Calculated properties

Calculations on the (001) surface plane of Ru₅Zr₂SiB₂ (P4/mbm) with DFT (r2SCAN) yield a surface energy σ of 3.01 J/m². Calculations on the (001) surface plane of TlB₁₅As₈P₈ (C2) with DFT (r2SCAN) (remark: may be polar) yield a surface energy σ of 1.23 J/m². Calculations on the (100) surface plane of Au₂Pd₃Ba (Cmmm) with DFT (r2SCAN) yield a surface energy σ of 1.14 J/m². With r2SCAN+rVV10, we obtain for the (110) surface plane of In₅As₃Se₃ (Cm) (remark: may be polar) a surface energy σ of 0.70 J/m². Calculations on the (001) surface plane of In₅AgTe₈ (P4̄2m) with r2SCAN+rVV10 yield a surface energy σ of 0.28 J/m². With DFT (r2SCAN), we obtain for the (310) surface plane of NbHf₄N₄ (I4/m) a surface energy σ of 1.82 J/m². With DFT (r2SCAN), we obtain for the (001) surface plane of scheelite-type CeGeO₄ a surface energy σ of 0.95 J/m². Calculations on the (101̄7) surface plane of GaCu₂Ba (R3̄m) with DFT (r2SCAN) yield a surface energy σ of 0.85 J/m². Calculations on the (0001) surface of Ba8Pt7HfTe8O48 (P312) with DFT (r2SCAN) yield a surface energy σ of 0.87 J/m². Calculations on the (110) surface of Sc3AlN (Pm-3m) with DFT (r2SCAN) yield a surface energy σ of 1.93 J/m². With r2SCAN+rVV10, we obtain for the (010) surface plane of Pb₂₄O₂₃Te (Amm2) a surface energy σ of 0.72 J/m². Calculations on the (112) surface plane of Fe₂ZrSiC (Cmcm) with DFT (r2SCAN) yield a surface energy σ of 1.91 J/m². With r2SCAN+rVV10, we obtain for the (211) surface plane of SnBeCu₂Te₄ (I4̄) (remark: may be polar) a surface energy σ of 0.58 J/m². With DFT (r2SCAN), we obtain for the (131) surface plane of GaHfGe (Cmcm) a surface energy σ of 1.41 J/m². With DFT (r2SCAN), we obtain for the (101) surface plane of Zn₁₆Si₁₆Sb₃₁As (C2) (remark: may be polar) a surface energy σ of 0.65 J/m². Calculations on the (110) surface plane of Ti₂Gd₂O₇ pyrochlore with DFT (r2SCAN) yield a surface energy σ of 1.24 J/m². Calculations on the (010) surface plane of BiSnLa (Cmcm) with r2SCAN+rVV10 yield a surface energy σ of 1.03 J/m². Calculations on the (101̄1) surface plane of Ti₈La₈Sb₇AsO₄₈ (P312) with DFT (r2SCAN) yield a surface energy σ of 0.95 J/m². With r2SCAN+rVV10, we obtain for the (100) surface plane of Ca₄Sb₂Te (Fd3̄m) a surface energy σ of 0.63 J/m². With r2SCAN+rVV10, we obtain for the (101̄0) surface plane of LaGeBO₅ stillwellite (P3₁) a surface energy σ of 1.19 J/m². With DFT (r2SCAN), we obtain for the (011) surface of Li5ReN4 (Pmmn) a surface energy σ of 0.76 J/m². Calculations on the (1̄11) surface plane of Ga₂₇As₂₅N₂ (P1) with DFT (r2SCAN) yield a surface energy σ of 0.68 J/m². With DFT (r2SCAN), we obtain for the (001) surface plane of Pd₆ZrLa (P4/mmm) a surface energy σ of 1.38 J/m². Calculations on the (001) surface plane of PbBa₂O₄ (Pbam) with DFT (r2SCAN) yield a surface energy σ of 0.59 J/m².